| Crystal | Symmetry | Case | Functional | Remark | Defect formation enthalpy ΔH_f [eV] |
|---|---|---|---|---|---|
| Hf5Al2C3 | R-3m, No. 166 | neutral Al vacancy defect, 30-atom host supercell, chemical potentials taken from the elemental phases | GGA-PBE | doubtful | 2.93 |